First-principles data

- Be4Te3S in Pm: HSE06+D3 computed energy gap 2.25 eV
- ZrTiFeAl3 in R3m: GGA-PBEsol volume 15.5 A^3/atom
- Mg3Mn2HgTe6 in P3m1: r²SCAN (remark: not the ground state) maximum local spin moment 4.598 μ_B
- SrScAg2 in P4/mmm: PET-OMAD-S (machine-learned potential) (remark: without LO-TO splitting) highest optical phonon frequency at Γ 177 cm⁻¹
- CeFeGe3 in I4mm, under uniaxial strain of +2% in the [001] direction: GGA-PBEsol lowest zone-center optical phonon frequency (negative if imaginary) 101.2 cm⁻¹
- Si2GeSn in P-4m2: PET-OMAD-S (machine-learned potential) Voigt–Reuss–Hill shear modulus 36.15 GPa, Young's modulus (Voigt–Reuss–Hill average) 91.68 GPa, c11 120.3 GPa, c12 28.16 GPa, c13 49.13 GPa, c33 98.89 GPa
- PtSnSeS2 in C2/m, (010) plane strained biaxially by -2.25%: optB88-vdW strain energy 4.120 meV per atom, direction-averaged in-plane stress σip (positive for tension) -1.214 GPa
- W3Nb2MoRu3Ni3 in P-1: HSE computed energy gap 0.00 eV
- W2TiSiC4 in P3m1: GGA-PBEsol electronic density of states near the Fermi level (within about 0.2 eV) 0.458 states/eV per atom, Voigt–Reuss–Hill shear modulus 60.57 GPa, Young's modulus (Voigt–Reuss–Hill average) 166.4 GPa, c11 305.1 GPa, c12 169.1 GPa, c13 169.8 GPa
- MoPd5 in P-62m: EAM (force field) bulk modulus B 164 GPa
- NbNi3 in P63/mmc: MACE-MPA-0 (machine-learned potential) lowest zone-center optical phonon frequency (negative if imaginary) 112.2 cm⁻¹
- RuMo2Al in Ama2: r²SCAN electronic density of states near the Fermi level (within about 0.2 eV) 0.701 states/eV per atom